First-principles data

Crystal	Symmetry	Case	Functional	Remark	Surface energy [J/m²]
Ru2CuAl3(100) slab	#129	6.3 Å thick film	DFT (LDA)	doubtful: it includes the strain energy of another functional's geometry	2.3
Ca4Pd2N(100) slab	#139	4.7 Å thick film	DFT-r2SCAN	doubtful: it includes the strain energy of another functional's geometry	0.6
Co2WSi2	I4/mmm	(100) surface, 3.5 Å film	DFT-PBEsol	-	2.5
WCo5Al4(110) slab	#123	7.8 Å thick film	DFT-r2SCAN	-	2.7
germania (GeO2)	#12	(001) slab, 19.6 Å thick film	rigid-ion Morse (force field)	-	1.4
PdZrAs2	P4/nmm	(100) surface, 3.9 Å film	PET-OMat-S (machine-learned potential)	-	0.9
Pb4AsI5(100) slab	#12	9.6 Å thick film	DFT-HSE06	-	0.0
AuCuIn(001) slab	#139	6.8 Å thick film	r2SCAN+SOC	doubtful: it includes the strain energy of another functional's geometry	0.8
Y3IrAu2In3(10-10) slab	#189	6.6 Å thick film	vdW-DF-C09	doubtful: it includes the strain energy of another functional's geometry	1.6
BaMgAg(100) slab	#139	4.7 Å thick film	DFT-PBEsol	-	0.6
beta-TiCu4(001) slab	-	19.2 Å thick film	r2SCAN+rVV10	-	2.3
half-Heusler LuPtSb(110) slab	#216	13.7 Å thick film	MACE-MPA-0 (machine-learned potential)	-	1.1
VNbO4(001) slab	#88	12.6 Å thick film	WC	doubtful: it includes the strain energy of another functional's geometry	0.6
Ti4AuC2Sb(11-20) slab	#187	6.2 Å thick film	DFT-PBEsol	-	2.0
HfVGe(100) slab	#129	7.3 Å thick film	r2SCAN+SOC	doubtful: it includes the strain energy of another functional's geometry	2.6
FrCdP(100) slab	#129	11.2 Å thick film	DFT-HSE06	-	0.4
Sc3ZnAl2(110) slab	#123	4.6 Å thick film	r2SCAN+rVV10	doubtful: the cells may differ in a second way, such as a distortion that only some of them made, so their differences needn't come from the stated change	1.5
CaLa4Ag5(110) slab	#123	7.8 Å thick film	PET-MAD-S 1.6 (machine-learned potential)	-	0.8
BaHAt(100) slab	#129	9.4 Å thick film	DFT-HSE06	-	0.3
YFe2Ge2(100) slab	#139	7.9 Å thick film	HISS	doubtful: it includes the strain energy of another functional's geometry	0.3
Co4Al5Si(010) slab	#12	7.9 Å thick film	PET-OMat-S (machine-learned potential)	-	1.8
Sc2O	I41/amd	(100) surface, 10.9 Å film	DFT-r2SCAN	-	1.3
Cu2PSe4(101) slab	#121	9.7 Å thick film	optB86b-vdW	doubtful: it includes the strain energy of another functional's geometry	0.4
AlB2P2As(100) slab	#119	6.9 Å thick film	DFT-HSE06	doubtful: it includes the strain energy of another functional's geometry	1.2